DFT results

compound; symmetry; system; theory; remark; result
bare TiN (100) substrate; -; "C atom (bonded to H, C and N; 3.0 Å above the adsorbate-free surface's top heavy atom) of intact adsorbed imidazole, surface coverage 0.86 nm⁻²"; r2SCAN ΔSCF on r2SCAN+rVV10 geometries; not checked against measurements; initial-state part of the C 1s shift (relative to C bonded to H, C and N in gaseous imidazole, 1.37 and 1.37 Å from its heavy neighbours, after adding the adsorbate-free surface's work function) 1.19 eV
adsorbate-free (100) surface of Si0.5Ge0.5 with p(2×2)-ordered tilted dimers; -; C atom (bonded to H and 2 C) of intact adsorbed hexafluoroacetylacetone (enol), surface coverage 0.82 nm⁻²; r2SCAN ΔSCF on r2SCAN+rVV10 geometries; "not checked against measurements; one random arrangement of the alloy"; initial-state part of the C 1s shift (relative to C bonded to H and 2 C in gaseous Hhfac) -0.22 eV
pristine Ir(111); -; "C atom (in C14H17Ru; bonded to H, 2 C and Ru; one of 4 alike) of reacted Ru(EtCp)2 (split into C14H17Ru (on Ir) and H (on Ir)), surface coverage 0.98 nm⁻²"; r2SCAN ΔSCF on r2SCAN+rVV10 geometries; "not checked against measurements; other products may be lower"; initial-state part of the C 1s shift (relative to C bonded to H, 2 C and Ru in gaseous Ru(EtCp)2, 1.43, 1.43 and 2.18 Å from its heavy neighbours, after adding the adsorbate-free surface's work function) 2.26 eV
pristine Co(0001); -; "C atom (in C2H5S; bonded to 3 H and C) of reacted EtSH (split into C2H5S (on Co) and H (on Co)), surface coverage 1.19 nm⁻²"; r2SCAN ΔSCF on r2SCAN+rVV10 geometries; "not checked against measurements; other products may be lower"; initial-state part of the C 1s shift (relative to C bonded to 3 H and C in gaseous EtSH, after adding the adsorbate-free surface's work function) 1.04 eV
4H-SiC with SiO2 films on its polar faces (model 4); -; "C atom (bonded to 3 Si at 1.79 to 1.80 Å; 2.0 Å from the defect's centre; 5.9 Å into the 4H-SiC from the interface at the C face (000-1) of 4H-SiC) at a Si vacancy (charge -2; spin moment 2 μB; 3.9 Å into the 4H-SiC from the interface at the C face (000-1) of 4H-SiC) in a stack"; PBEsol ΔSCF on HSE06 geometries; "atoms' shifts narrowly missed their lab check; one small model of the interface"; "C 1s binding energy shift due to initial-state effects, relative to the line averaged over the 4H-SiC interior before the defect is introduced -1.78 eV; final-state (FS) part of the carbon 1s photoemission line shift from the interior average of the 4H-SiC in the absence of the defect -0.53 eV"
amorphous HfO2 with 6.7 OH per nm²; -; "C atom (bonded to H and 2 C; one of 5 alike) of intact adsorbed benzaldehyde, coverage 0.84 per nm²"; r2SCAN ΔSCF on r2SCAN+rVV10 geometries; "not checked against measurements; one small patch, and a learned potential made the glass"; initial-state part of the C 1s shift (relative to C bonded to H and 2 C in gaseous benzaldehyde, 1.38 and 1.40 Å from its heavy neighbours) 0.50 eV
β-Si3N4(0001) with 6.0 NH2 and 6.0 NH per nm²; -; "C atom (in C10H14IrO4; bonded to H and 2 C; one of 2 alike) of the adsorbed product of the step N-H* + Ir(acac)3 → N-Ir(acac)2* + Hacac, coverage 0.67 per nm²"; r2SCAN ΔSCF on r2SCAN+rVV10 geometries; "not checked against measurements; the product may have lower forms"; initial-state part of the C 1s shift (relative to C bonded to H and 2 C in gaseous Ir(acac)3) 0.08 eV
cubic diamond (carbon); -; tin–hydrogen complex (Sn_C–H_i), charge +1, atom: C with 1 H at 1.03 Å, 3 C at 1.55 Å and 1 Sn at 1.95 Å, 1.0 Å from the defect; r2SCAN ΔSCF; such values missed their lab check; "C 1s BE shift due to initial-state effects, relative to the perfect lattice 0.67 eV; final-state term of the C 1s CLS (referenced to the defect-free bulk) -0.10 eV"
pristine Ru(0001); -; C atom (bonded to 3 H and C) of intact adsorbed BuSH, surface coverage 0.99 nm⁻²; r2SCAN ΔSCF on r2SCAN+rVV10 geometries; "not checked against measurements; at best metastable, as a reacted form is lower"; initial-state part of the C 1s shift (relative to C bonded to 3 H and C in gaseous BuSH, after adding the adsorbate-free surface's work function) 0.80 eV
bare MgO(100); -; C atom (bonded to H and 2 C) of intact adsorbed acetylacetone (enol), coverage 0.71 per nm²; r2SCAN ΔSCF on r2SCAN+rVV10 geometries; "not checked against measurements; at best metastable, as a reacted form is lower"; initial-state part of the C 1s shift (relative to C bonded to H and 2 C in gaseous Hacac) 0.79 eV
bare RuAl (110) substrate; -; "C atom (in C3H9OSi; bonded to 3 H and Si; one of 3 alike) of reacted SiMe3(OMe) (split into C3H9OSi (on Al and Ru) and CH3 (on Al and Ru)), surface coverage 1.00 nm⁻²"; r2SCAN ΔSCF on r2SCAN+rVV10 geometries; "not checked against measurements; other products may be lower"; initial-state part of the C 1s shift (relative to C bonded to 3 H and Si in gaseous SiMe3(OMe), after adding the adsorbate-free surface's work function) 0.96 eV
bare Rh(111); -; "C atom (bonded to H, 2 C and Hf; one of 5 alike) of intact adsorbed HfCp(NMe2)3, coverage 1.01 per nm²"; r2SCAN ΔSCF on r2SCAN+rVV10 geometries; not checked against measurements; initial-state part of the C 1s shift (relative to C bonded to H, 2 C and Hf in gaseous HfCp(NMe2)3, after adding the adsorbate-free surface's work function) 1.94 eV
bare Si(100), with buckled dimers (p(2×2)); -; "C atom (bonded to H and 2 C; one of 3 alike) of intact adsorbed aniline, coverage 0.85 per nm²"; r2SCAN ΔSCF on r2SCAN+rVV10 geometries; not checked against measurements; initial-state part of the C 1s shift (relative to C bonded to H and 2 C in gaseous aniline, 1.39 and 1.39 Å from its heavy neighbours) 1.39 eV
clean Si-Co-Si trilayer-terminated CoSi2(111); -; "C atom (in C3H10AlN; bonded to 3 H and N; one of 3 alike) of reacted AlH3(NMe3) (split into C3H11AlN (on Co and Si) and H (on Co)), surface coverage 0.91 nm⁻²"; r2SCAN ΔSCF on r2SCAN+rVV10 geometries; "not checked against measurements; other products may be lower"; initial-state part of the C 1s shift (relative to C bonded to 3 H and N in gaseous AlH3(NMe3), after adding the adsorbate-free surface's work function) 1.60 eV
bare NiAl (110) substrate; -; C atom (bonded to 3 H and C) of intact adsorbed EtOH, surface coverage 1.08 nm⁻²; r2SCAN ΔSCF on r2SCAN+rVV10 geometries; not checked against measurements; initial-state part of the C 1s shift (relative to C bonded to 3 H and C in gaseous EtOH, after adding the adsorbate-free surface's work function) 1.53 eV
bare, distorted (100) surface of cubic TaN; -; "C atom (bonded to 3 H and N; one of 2 alike) of intact adsorbed SiMe3(NMe2), surface coverage 0.65 nm⁻²"; r2SCAN ΔSCF on r2SCAN+rVV10 geometries; "not checked against measurements; the thin slab distorts; the surface is metastable, as it has a lower form; the slab is probably too thin, so it may be 0.4 eV off; at best metastable, as a reacted form is lower"; initial-state contribution to the C 1s core-level shift relative to C bonded to 3 H and N in gas-phase SiMe3(NMe2), with the work function of the adsorbate-free surface added 1.36 eV
monoclinic gallium oxide; -; carbon–hydrogen complex (C_O–H_i), charge -1, on the O site with 3 Ga at 1.84 to 1.94 Å, atom: C with 1 H at 1.08 Å and 3 Ga at 1.88 to 1.95 Å, part of the defect; r2SCAN ΔSCF; such values missed their lab check; initial-state contribution to the C 1s core-level shift relative to interstitial C in charge state +4 -9.94 eV
bare α-Al2O3(0001); -; "C atom (in C5HF6O2; bonded to 3 F and C; one of 2 alike) of reacted hexafluoroacetylacetone (enol) (split into C5HF6O2 (on Al) and H (on O)), coverage 0.73 per nm²"; r2SCAN ΔSCF on r2SCAN+rVV10 geometries; "not checked against measurements; other products may be lower"; initial-state part of the C 1s shift (relative to C bonded to 3 F and C in gaseous Hhfac, 1.32, 1.34, 1.35 and 1.54 Å from its heavy neighbours) 0.18 eV
pristine Mo(110); -; "C atom (in C3H7Si; bonded to 3 H and C) of reacted Si(nPr)Cl3 (split into C3H7Si (on Mo) and 3 × Cl (on Mo)), surface coverage 0.89 nm⁻²"; r2SCAN ΔSCF on r2SCAN+rVV10 geometries; "not checked against measurements; other products may be lower"; initial-state part of the C 1s shift (relative to C bonded to 3 H and C in gaseous Si(nPr)Cl3, after adding the adsorbate-free surface's work function) 0.06 eV
4H-SiC; P63mc; Ge on Si's site next to interstitial H, 4H polytype, charge +1, on the Si site with 4 C at 1.89 to 1.90 Å, atom: C with 1 H at 1.11 Å, 3 Si at 1.93 to 2.03 Å and 1 Ge at 2.04 Å, 1.1 Å from the defect; r2SCAN ΔSCF; such values missed their lab check; "initial-state term of ΔE_B(C 1s) (defective minus perfect crystal, same site) 1.52 eV; final-state term of the C 1s CLS (referenced to the equivalent site in the defect-free bulk) -0.05 eV"
clean hexagonal La2O3(0001); -; "C atom (in C2H6N; bonded to 3 H and N) of the adsorbed product of the step SiMe3(NMe2) → SiMe3* + NMe2*, surface coverage 0.83 nm⁻²"; r2SCAN ΔSCF on r2SCAN+rVV10 geometries; "not checked against measurements; the product may have lower forms"; C 1s BE shift (initial-state only, vs. C bound to 3 H and N in TMSDMA gas) -0.13 eV
a-SiO2 functionalized with OH at 4.1 groups/nm²; -; "C atom (in a molecule with no bond to the surface; bonded to O and Co; one of 6 alike) of intact adsorbed dicobalt hexacarbonyl tert-butylacetylene, surface coverage 0.69 nm⁻²"; r2SCAN ΔSCF on r2SCAN+rVV10 geometries; "not checked against measurements; one small patch, and a learned potential made the glass; the surface is metastable, as it has a lower form"; initial-state part of the C 1s shift (relative to C bonded to O and Co in gaseous CCTBA) 0.08 eV